Compound, System, Functional, Remark, Energy change per molecule on reaction of the gas with the uncoated surface (negative if energy is released) [eV]
4H-polytype SiC(0001) with every topmost Si atom bearing one OH, "ordered monolayer of the aminosilane C14H16F17NSi (O-H* + R-SiMe2(NMe2) → O-SiMe2R* + HNMe2, R = 1H,1H,2H,2H-perfluorodecyl), 3.05 molecules/nm², 1 per cell", BEEF-vdW on rev-vdW-DF2 geometries, not checked against measurements; on the hexagonally stacked one of this polytype's two terraces; the reference surface relaxed to a lower form, -0.66